{"formula": "amorphous Hf53Zr26Al13Ba8 oxynitride with 28% N", "xc": "r²SCAN+rVV10", "remark": "a learned potential made the glass", "cv (harmonic, 100 K) [J/g·K]": 0.132, "cv (harmonic, 150 K) [J/g·K]": 0.195, "cv (harmonic, 200 K) [J/g·K]": 0.246, "cv (harmonic, 250 K) [J/g·K]": 0.284, "cv (harmonic, 300 K) [J/g·K]": 0.312, "cv (harmonic, 400 K) [J/g·K]": 0.348}
{"formula": "amorphous Sb40P9Se51", "xc": "r²SCAN+rVV10", "remark": "a learned potential made the glass", "cv (harmonic, 500 K) [J/g·K]": 0.267, "cv (harmonic, 600 K) [J/g·K]": 0.269}
{"formula": "amorphous germanium-silicon-selenium (39 at.% Ge, 17 at.% Si and 44 at.% Se)", "xc": "r²SCAN+rVV10", "remark": "a learned potential made the glass", "cv (harmonic, 500 K) [J/g·K]": 0.356, "cv (harmonic, 600 K) [J/g·K]": 0.360}
{"formula": "a-ITO (In:Sn = 63:37)", "xc": "r²SCAN+rVV10", "remark": "a learned potential made the glass", "cv (harmonic, 500 K) [J/g·K]": 0.423, "cv (harmonic, 600 K) [J/g·K]": 0.435}
{"formula": "amorphous Si65La18Ti11Zr6 oxide", "xc": "r²SCAN+rVV10", "remark": "a learned potential made the glass", "cv (harmonic, 100 K) [J/g·K]": 0.224, "cv (harmonic, 150 K) [J/g·K]": 0.336, "cv (harmonic, 200 K) [J/g·K]": 0.427, "cv (harmonic, 250 K) [J/g·K]": 0.501, "cv (harmonic, 300 K) [J/g·K]": 0.561, "cv (harmonic, 400 K) [J/g·K]": 0.649}
{"formula": "a-Hf22.7Sc10.3Al8.3O29.3N29.3", "xc": "r²SCAN+rVV10", "remark": "a learned potential made the glass", "cv (harmonic, 500 K) [J/g·K]": 0.391, "cv (harmonic, 600 K) [J/g·K]": 0.406}
{"formula": "amorphous Ni60Fe34Cu6", "xc": "r2SCAN meta-GGA", "remark": "a learned potential made the glass; some cells are partly ordered", "cv (harmonic, 100 K) [J/g·K]": 0.240, "cv (harmonic, 150 K) [J/g·K]": 0.321, "cv (harmonic, 200 K) [J/g·K]": 0.362, "cv (harmonic, 250 K) [J/g·K]": 0.384, "cv (harmonic, 300 K) [J/g·K]": 0.397, "cv (harmonic, 400 K) [J/g·K]": 0.411}
{"formula": "a-Si10.8Sn9.7Ga8.3In7.2O64.1", "xc": "r²SCAN+rVV10", "remark": "a learned potential made the glass", "cv (harmonic, 500 K) [J/g·K]": 0.550, "cv (harmonic, 600 K) [J/g·K]": 0.574}
{"formula": "a-Si19.4Ge8.7Zn4.2Ti2.4O65.3", "xc": "r²SCAN+rVV10", "remark": "a learned potential made the glass", "cv (harmonic, 100 K) [J/g·K]": 0.250, "cv (harmonic, 150 K) [J/g·K]": 0.370, "cv (harmonic, 200 K) [J/g·K]": 0.467, "cv (harmonic, 250 K) [J/g·K]": 0.548, "cv (harmonic, 300 K) [J/g·K]": 0.615, "cv (harmonic, 400 K) [J/g·K]": 0.714}
{"formula": "a-Li3.3O65Ge31.7", "xc": "r²SCAN+rVV10", "remark": "a learned potential made the glass; the cells have voids", "cv (harmonic, 500 K) [J/g·K]": 0.635, "cv (harmonic, 600 K) [J/g·K]": 0.663}
{"formula": "amorphous germanium-selenium-sulfur (36 at.% Ge, 42 at.% Se and 22 at.% S)", "xc": "r²SCAN+rVV10", "remark": "a learned potential made the glass", "cv (harmonic, 500 K) [J/g·K]": 0.365, "cv (harmonic, 600 K) [J/g·K]": 0.368}
{"formula": "amorphous Si58Al33Sr9 oxynitride with 27% N", "xc": "r²SCAN+rVV10", "remark": "a learned potential made the glass", "cv (harmonic, 100 K) [J/g·K]": 0.226, "cv (harmonic, 150 K) [J/g·K]": 0.369, "cv (harmonic, 200 K) [J/g·K]": 0.493, "cv (harmonic, 250 K) [J/g·K]": 0.598, "cv (harmonic, 300 K) [J/g·K]": 0.684, "cv (harmonic, 400 K) [J/g·K]": 0.812}